Simulation summary

According to r2SCAN+rVV10, the reaction O-H* + SiH3(NiPr2) → O-SiH3* + HNiPr2 (first ligand exchange) on α-quartz SiO<sub>2</sub>(0001) terminated by geminal silanols at 9.7 per nm² (1.44 nm² supercell) has a new Si-O bond length in the product of 1.66 angstrom. At the r2SCAN+rVV10 level, the reaction O-H* + SiH4 → O-SiH3* + H2 (first ligand exchange) on hydroxylated m-HfO<sub>2</sub>(-111) with 2.3 terminal and 2.3 bridging OH per nm² (cell area 1.31 nm²) shows a newly formed Si–O bond distance in the final state of 1.63 angstrom. At the r2SCAN+rVV10 level, the etch step (*N)3Si(OH) + H2O(g) → (*N)2Si(OH)2 + *NH (H2O breaking the Si-N back bond) on amorphous Si<sub>3</sub>N<sub>4</sub> with NH<sub>2</sub> and NH surface densities of 4.3 and 4.3 nm⁻² (fourfold-coordinated Si, initially 1.65 Å from O and 1.73/1.78/1.79 Å from its N neighbors, 1.79 Å bond dissociates, 1.16 nm² simulation cell) (remark: its edge-sharing tetrahedra may be unusually reactive; one patch of a glass that a learned potential made; one site of one small amorphous model; the surface is metastable, as it has a lower form) shows a newly formed Si–O bond distance in the product state of 1.65 angstrom and a newly formed N–H bond distance in the product state of 1.01 angstrom.